Calculated properties

## bare Ru(0001), surface Ru atom (bonded to 9 Ru, and to Cl of the adsorbate; level with the adsorbate-free surface's top heavy atom; one of 2 alike) beside intact adsorbed SiMeCl3, coverage 0.99 per nm²
r2SCAN on r2SCAN+rVV10 geometries results
remark: at best metastable, as a reacted form is lower
Bader charge of Ru (ground state): 0.01 e
Bader charge of Ru (with the core hole, counting its charge): -0.25 e